With SCAN, we obtain for Al$_2$BaGeO$_6$ [R$\bar{3}$] an electron effective mass of 0.55 m_e.